Computed values

r2SCAN meta-GGA gives ScZr5Ga3 (P63/mcm, no. 193) a relative change in magnetic moment per unit volumetric strain, (dM/M)/(dV/V) of 1.06 and a modulus of hydrostatic compression of 106 GPa.
r2SCAN meta-GGA gives B2 ScMg (remark: metallic, and in good metals electrons carry most of the heat) a K/G of 1.64, a longitudinal sound velocity of 6.18 km s⁻¹, a shear-wave speed c_s of 3.58 km s⁻¹, an average sound velocity of 3.98 km s⁻¹, a Debye temperature of 414 K and a glass limit of κ_lat of 0.91 W/(m K).
r2SCAN+rVV10 predicts that β-GaS (P63/mmc) has a ∂E_g/∂p of -154 meV/GPa, a theoretical band-gap deformation potential dE_g/d ln V of 4.55 eV, a theoretical slope of the minimum direct gap vs. ln(V/V_0) of 0.48 eV and a modulus of hydrostatic compression of 29.6 GPa. When it is measured, the bulk modulus is 37 GPa.
r2SCAN meta-GGA predicts that La3PdIn12 (P4/mmm, no. 123) has a principal component of the electric field gradient at the palladium site of -0.95 ×10²¹ V/m², an EFG asymmetry (Pd) of 0.00, an absolute value of the nuclear quadrupole coupling constant of palladium of 15.2 MHz and a max. NQR freq. (Pd) of 4.56 MHz.
r2SCAN+rVV10 predicts that NiTeS (P3m1, no. 156) has a DOS at E_F of 0.39 per eV per atom.
r2SCAN+rVV10 predicts that C11H10O3N2S (Cm, no. 8) has an E_hull of 242 meV per atom, an E_coh of 5.00 eV per atom and a ρ of 1.62 g/cm3.
HSE06 hybrid DFT predicts that KMnNpO6 (P312, no. 149) has a theoretical E_g (direct) of 2.94 eV and a theoretical band gap including spin-orbit coupling of 2.63 eV.
r2SCAN shifted to the HSE06 gap gives AgRhF7 (Pnma) a zero-frequency electronic refractive index of 2.09, an ε_∞ of 4.38, an optical constant n at 589 nm of 2.84, an optical anisotropy Δn in the long-wavelength limit of 0.484, a birefringence at a wavelength of 589 nm of 1.007 and a direct absorption edge (α = 1 μm⁻¹) of 1.96 eV.
r2SCAN+rVV10 predicts that C8H9F8N4NiP (P4/nmm, no. 129) has a mean Bader atomic volume of nickel of 8.8 Å^3, a mean Bader atomic volume of carbon of 9.4 Å^3, a mean Bader atomic volume of phosphorus of 2.2 Å^3, a mean Bader atomic volume of nitrogen of 12.8 Å^3, a mean Bader atomic volume of hydrogen of 4.7 Å^3 and a mean Bader atomic volume of fluorine of 14.9 Å^3.
r2SCAN+U predicts that CaLaMnRuO6 (Pc) has an E_hull of 4 meV per atom and a ρ of 5.86 g/cm3.
r2SCAN+rVV10 gives Tl2Sn3Se6 (C2/m, no. 12) a resistivity–mean free path product along the worst axis of 42.2 ×10⁻¹⁶ Ω m².
r2SCAN+U predicts that Rb3Ag2NpBr9 (P-3m1, no. 164) has an E_hull of 38 meV per atom and a ρ of 4.45 g/cm3.
r2SCAN meta-GGA predicts that HfCoNi2 (P4/mmm, no. 123) has an elastic tensor component C11 of 281 GPa, an elastic tensor component C12 of 150 GPa, an elastic tensor component C13 of 143 GPa, an elastic tensor component C33 of 306 GPa, an elastic tensor component C44 of 128 GPa and an elastic tensor component C66 of 134 GPa.
r2SCAN meta-GGA gives ScMgHfAg (P4mm, no. 99) a formation energy of -0.09 eV per atom.
r2SCAN meta-GGA predicts that ScMnCu4In2 (P4/mmm, no. 123) has a shear modulus of elasticity of 47.9 GPa, an elastic modulus (E) of 125 GPa, a Poisson ratio of 0.31, a ρ of 7.83 g/cm3, a modulus of hydrostatic compression of 108 GPa and an A_U of 2.4.
r2SCAN meta-GGA predicts that BaCuRuF7 (Cc, no. 9) has an electron effective mass in a direction tilted 3 degrees from the c axis of 16 m0 and a CB effective mass m_e* at 3° from the a* direction of 22 m0.